r2SCAN+rVV10 run on BeHgTe2(110) surface [P-4m2] finished: γ_surf = 0.42 J/m2
DFT-r2SCAN run on CrB-type PtHf(110) surface finished: γ_surf = 1.98 J/m2
r2SCAN+rVV10 run on Sn2SrSe5(131) surface [Cmcm] finished: γ_surf = 0.49 J/m2
DFT-r2SCAN run on Sc3Bi2Ca3S4(01-14) surface [P-3m1] finished: γ_surf = 0.49 J/m2
r2SCAN+rVV10 run on TaAuCu2Te4(111) surface [P-42m] (remark: may be polar) finished: γ_surf = 0.70 J/m2
DFT-r2SCAN run on Ta9C2N7(10-11) surface [R-3m] finished: γ_surf = 2.85 J/m2
DFT-r2SCAN run on Cu11S9(11-20) surface [R3m] (remark: perhaps lowered by a distortion) finished: γ_surf = 0.42 J/m2
r2SCAN+rVV10 run on B4As3P(210) surface [Pmn2_1] finished: γ_surf = 1.52 J/m2
DFT-PBEsol run on Co2UB2(001) surface [I4/mmm], spin-paired calculation finished: γ_surf = 2.69 J/m2
DFT-r2SCAN run on NiPb [P4/nmm], (001) surface, no spin finished: γ_surf = 0.19 J/m2
DFT-r2SCAN run on SnCuKTe2(201) surface [Pnma] (remark: may be polar) finished: γ_surf = 0.18 J/m2
DFT-r2SCAN run on OsIrSiP7 [Pc], (11-1) surface (remark: may be polar) finished: γ_surf = 1.45 J/m2